Computed values

At the HSE06 level, Pt_Ir⁰ in CaIrPtSi₂ [P4/nmm] (30-atom cell) shows a N(E) within ~0.4 eV of EF of 0.276 states/eV per atom.
At the r2SCAN level, Na₄AlGa₃P₄H₄ [Cm] (remark: doubtful) shows an electron band mass of 0.44 m₀.